Simulation summary

low-density amorphous InGaZnO4 (4.75 g/cm³), Ga atom (bonded to 4 O at 1.84 to 1.95 Å), defect-free quenched configuration #5 | r²SCAN with semicore states (remark: such values missed their lab check; a learned potential made the glass) | ⁷¹Ga C_Q: 38.8 MHz